First-principles data

An N atom (in C6H18HfN3; bonded to 2 H and Hf; accepting an H bond from N) of the adsorbed product of the step N-Hf(NEtMe)3* + NH3 → N-Hf(NH2)(NEtMe)2* + HNEtMe (earlier: Hf(NEtMe)4 binds at N-H and loses NEtMe as HNEtMe) on NH2- and NH-covered beta-phase Si3N4(0001) (6.0 and 6.0 per nm², respectively) (surface coverage 0.67 nm⁻²) was studied in HSE06 ΔSCF on r2SCAN+rVV10 geometries (remark: its lab check passed, but had no case like this; the product may have lower forms), where its N 1s core-level binding energy (CLBE, from the surface's pre-adsorption vacuum level, aligned to one measured peak) equals 401.24 eV and its ΔBE(N 1s) vs. the substrate peak equals 0.80 eV.